V6FeNi (Pm-3, no. 200) was studied in DFT-PBE, where its atomic volume equals 12.6 Å3/atom.